First-principles data

Crystal  Symmetry  System  Method  Remark  Result
Ti2Ag  I4/mmm  Sn substituting for Ti, 1 in 18  HSE06  -  density of states within about 0.4 eV of the Fermi level 0.451 states/eV per atom
SrRuCoAs2  I-4m2  K substituting for Sr, 1 in 5  AM05  -  density of states within about 0.4 eV of the Fermi level 0.430 states/eV per atom
Sr3In11  C2/m  lanthanum at the strontium position (12-fold site), 1 in 6  vdW-DF-cx  -  density of states within about 0.4 eV of the Fermi level 0.379 states/eV per atom
Ca2Zn2In  P4/mbm  -  HSE06  -  density of states within about 0.4 eV of the Fermi level 0.472 states/eV per atom
Zr4CO  P2/m  -  r²SCAN-L  -  density of states within about 0.4 eV of the Fermi level 0.765 states/eV per atom
NbSe4  C2/c  -  r2SCAN  doubtful: the cell's symmetry or starting geometry may have kept it from a lower structure  density of states within about 0.4 eV of the Fermi level 0.250 states/eV per atom
CaZnGe  P31m  neutral zinc antisite on the germanium site (3-fold site), 27-atom cell  PBEsol  -  density of states within about 0.4 eV of the Fermi level 0.249 states/eV per atom
BaSrPt2Al12  I4/mmm  -  SCAN  -  density of states within about 0.4 eV of the Fermi level 0.265 states/eV per atom
AgCu2  I4/mmm  neutral copper vacancy, 27-atom cell  r2SCAN  -  density of states within about 0.4 eV of the Fermi level 0.267 states/eV per atom
Ti2VMo5  I4/mmm  -  r²SCAN+D3(BJ)-ATM  -  density of states within about 0.4 eV of the Fermi level 1.007 states/eV per atom
In3SbTe6  Pm  -  rev-vdW-DF2  -  density of states within about 0.4 eV of the Fermi level 0.369 states/eV per atom; energy of mixing from In2Te3 and Sb2Te3 in the R-3m structure -1.532 meV/atom
Yb2O2S  P-3m1  -  r2SCAN  -  density of states within about 0.4 eV of the Fermi level 3.730 states/eV per atom